DFT results

(001) HoIr$_2$Si$_2$ surface (space group P4/nmm), outermost layer Ho, subsurface Ir by r²SCAN -> electron work function 2.5 eV
(111) Ni$_3$GeS$_4$ surface (space group C2), outermost layer S, subsurface 3 S by r²SCAN -> electron work function 5.9 eV
CoSn3 (space group Cmce), (100) surface, ending in 2 Sn over Co by r²SCAN -> electron work function 4.3 eV
(001) YWC$_2$ surface (space group Pnma), outermost layer C, subsurface W by r²SCAN -> electron work function 4.4 eV
(110) Sc$_3$SiSe$_2$ surface (space group C2/c), outermost layer Se, subsurface Sc by r²SCAN -> electron work function 4.0 eV
(011) CaV$_4$O$_{10}$ surface (space group Aem2), outermost layer 5 O, subsurface 2 V by r²SCAN -> electron work function 4.9 eV
(101) LaMnOSe$_2$ surface (space group C2/m), outermost layer O, subsurface Se by r²SCAN -> electron work function 5.5 eV
(103) CaMnFeP$_2$ surface (space group I-4m2), outermost layer Fe, subsurface P by r²SCAN -> electron work function 3.9 eV